{"formula": "FrScSe2", "sg": "No. 194", "xc": "DFT-r2SCAN", "total (electronic + ionic) dielectric constant": 14.6}